5L MoSe2 with layer sequence AbA–BcB–CaC–BcB–AbA (bottom to top), site letters run upward through the stack, cations lowercase and anions uppercase
functional: LDA
remark: not checked against measurements
electrostatic potential offset of layer 2 relative to layer 1 (averaged over each layer's atoms, layers labelled from the bottom): -53.8 mV
electrostatic potential offset of layer 3 relative to layer 2 (averaged over each layer's atoms, layers labelled from the bottom): -64.8 mV
electrostatic potential offset of layer 4 relative to layer 3 (averaged over each layer's atoms, layers labelled from the bottom): 64.8 mV
electrostatic potential offset of layer 5 relative to layer 4 (averaged over each layer's atoms, layers labelled from the bottom): 53.8 mV

3-layer stack of α-In2Se3-type In2S3 (fourfold side down) in AbBcA BaAcB AbBcA stacking, site letters run upward through the stack, cations lowercase and anions uppercase
functional: rev-vdW-DF2
remark: not checked against measurements; rough, as the gap is nearly or fully closed
electrostatic potential offset of layer 2 relative to layer 1 (averaged over each layer's atoms, layers labelled from the bottom): -743.3 mV
electrostatic potential offset of layer 3 relative to layer 2 (averaged over each layer's atoms, layers labelled from the bottom): -714.2 mV